Simulation summary

[RPBE//r²SCAN+rVV10] amorphous SiO2 with 4.1 OH per nm², etch step (*O)3Si(OH) + HI(g) → (*O)3SiI + H2O(g) (HI replacing OH), at a site where one Si atom starts bonded to O at 1.59, O at 1.61, O at 1.64, O at 1.65 Å, 1.45 nm² cell (remark: r2SCAN+rVV10 missed its lab check on barriers; a lower path may exist; one patch of a glass that a learned potential made; one site of one small amorphous model; the surface is metastable, as it has a lower form): activation energy from the adsorbed state = 1.60 eV, energy of the transition state relative to the isolated reactants = 1.55 eV, reverse activation energy from the adsorbed products = 1.03 eV
[r²SCAN+rVV10] clean 2×1-reconstructed Si(001) surface containing rebonded SB steps, reaction C2H4(g) → C2H4* (addition to dangling bonds; one C atom bonds to each site) at two neighbouring rebonded atoms at a step's foot (bare Si and bare Si), 4.73 nm² supercell (remark: this method missed its lab check on barriers; no saddle was found; the barrier from the intact adsorbed state is unknown; the steps were kept buckled, though a level form with spins is lower in some methods): E_act, measured from the start of the reaction coordinate = 0.00 eV